{"formula": "cubic barium cerium oxide", "xc": "DFT (r2SCAN)", "total magnetic moment per atom [μB/atom]": 0.00}
{"formula": "AgCl3Co", "sg": "R32", "xc": "r2SCAN+rVV10", "total magnetic moment per atom [μB/atom]": 0.00}
{"formula": "Cs2BiInF6", "sg": "C2/m", "xc": "DFT (r2SCAN)", "total magnetic moment per atom [μB/atom]": 0.00}
{"formula": "CdNaRbSe2", "sg": "I-4m2", "xc": "r2SCAN+rVV10", "total magnetic moment per atom [μB/atom]": 0.00}
{"formula": "LiGdCd2", "sg": "P4/mmm", "xc": "DFT (r2SCAN)", "total magnetic moment per atom [μB/atom]": 0.00}
{"formula": "Au2LaNa", "sg": "Cmcm", "xc": "DFT (PBE)", "total magnetic moment per atom [μB/atom]": 0.00}
{"formula": "LaO3W", "sg": "R-3c", "xc": "DFT (r2SCAN)", "total magnetic moment per atom [μB/atom]": 0.00}
{"formula": "EuIrSb", "sg": "Pnma", "xc": "DFT (r2SCAN)", "total magnetic moment per atom [μB/atom]": 0.00}